DFT results

alpha-dibismuth triselenide
functional: SCAN
energy of formation: -0.3 eV per atom
expt.: formation enthalpy = -140.2 kJ/mol

Rb2HgSe2 [Pbam], (021) surface
functional: r2SCAN+rVV10
surface energy: 0.2 J/m²

orthorhombic Fe2Ni5Ga [Cmmm], (221) surface
functional: r²SCAN
work function: 4.9 eV

orthorhombic NaV2O4 [Pmmn], (001) surface, on: anion
functional: r2SCAN+U
adsorption energy of H on an anion: -0.83 eV

orthorhombic MnV2O5 [Cmcm], (010) surface
functional: r2SCAN+U
surface energy: 0.7 J/m²

La4Ni3Ir [Pmm2]
functional: LDA
shear modulus: 19 GPa
Young's modulus: 54 GPa

Ca4OF6 [P42/nmc]
functional: r²SCAN
bulk modulus: 86 GPa

Na2Pd3O4 [Immm]
functional: r2SCAN+rVV10
volume: 12 Å³ per atom

orthorhombic K3Ni2O4 [Cmcm], V_O⁰, at the O-rich extreme
functional: r2SCAN+U
defect formation energy: 3.3 eV

AgPtTeO6 [C2/c]
functional: r²SCAN
bulk modulus: 110 GPa

tetragonal Fe4Ir [I4/m], (321) surface
functional: r²SCAN
work function: 4.2 eV

orthorhombic Zr3CTe [Cmcm]
functional: r2SCAN+rVV10
highest zone-centre line's slope with pressure: 4.37 cm⁻¹ per GPa
highest zone-centre line's Grüneisen parameter: 0.99
highest Raman-active line's slope with pressure: 2.61 cm⁻¹ per GPa
least Grüneisen parameter of a zone-centre line above 50 cm⁻¹: 0.94
bulk modulus under hydrostatic pressure: 133 GPa
highest vibration at Γ, without the longitudinal shift: 587 cm⁻¹